4H-SiC (P63mc), Rh on Si's site, 4H polytype, charge 0, spin 1/2, on the hexagonal site of Si, about Cs symmetry, nucleus: Si with 4 C at 1.86 to 1.88 Å, 3.12 Å from the atom with the most spin; PBEsol on HSE06 geometries (remark: the isotropic part lacks core polarization); isotropic hyperfine constant a(²⁹Si) -19.9 MHz; silicon-29 dipolar hyperfine coupling constant (A∥ − A_iso)/2 -1.27 MHz